First-principles data

* HfAu₃ (No. 59), with the a axis shorter than b: RPBE (remark: not checked against measurements) ρ₀λ product along a (constant mean free path approximation) 16.7 ×10⁻¹⁶ Ω m², resistivity–mean free path product for transport along b, constant-λ approximation 9.69 ×10⁻¹⁶ Ω m², resistivity–mean free path product for transport along c, constant-λ approximation 22.1 ×10⁻¹⁶ Ω m², product of bulk resistivity and electron mean free path, averaged over current directions, with constant mean free path 14.4 ×10⁻¹⁶ Ω m²
* MoCo₂B₄ (No. 71): r2SCAN (remark: not checked against measurements) ρ₀λ product along a (constant mean free path approximation) 14.0 ×10⁻¹⁶ Ω m², resistivity–mean free path product for transport along b, constant-λ approximation 11.3 ×10⁻¹⁶ Ω m², resistivity–mean free path product for transport along c, constant-λ approximation 22.1 ×10⁻¹⁶ Ω m², product of bulk resistivity and electron mean free path, averaged over current directions, with constant mean free path 14.6 ×10⁻¹⁶ Ω m²
* LiIr3 (Imm2): HSE06 (remark: not checked against measurements) ρ₀λ product along a (constant mean free path approximation) 5.59 ×10⁻¹⁶ Ω m², resistivity–mean free path product for transport along b, constant-λ approximation 11.4 ×10⁻¹⁶ Ω m², resistivity–mean free path product for transport along c, constant-λ approximation 8.93 ×10⁻¹⁶ Ω m², product of bulk resistivity and electron mean free path, averaged over current directions, with constant mean free path 7.93 ×10⁻¹⁶ Ω m²